DFT results

When L12 Pt3Mg is calculated with PET-OMat-S (machine-learned potential), the Γ-point frequency of the computational cell's topmost phonon branch is 274.8 cm⁻¹.
We ran r2SCAN meta-GGA on LiZrCu4 (space group F-43m) and found that its mean atomic volume is 13.8 Å3/atom.